DFT results

Task: estimate the DFT (PBEsol) result for cubic MgPtAs(110) (space group F-43m) (10.7 Å film).
Answer: calculated band gap E_g 0.00 eV

Task: estimate the DFT (PBEsol) result for orthorhombic Y7Pd2Se2(010) (space group Imm2) (15.2 Å film).
Answer: calculated band gap E_g 0.00 eV

Task: estimate the GW (G₀W₀@PBEsol) result for tetragonal NaAlH4(101) (space group I4_1/a) (9.0 Å film) (remark: doubtful).
Answer: calculated band gap E_g 7.24 eV

Q: What does M06-SX give for monoclinic Ag2HgSiOSe3 (space group Cm)?
A: The calculated band gap E_g is 1.28 eV.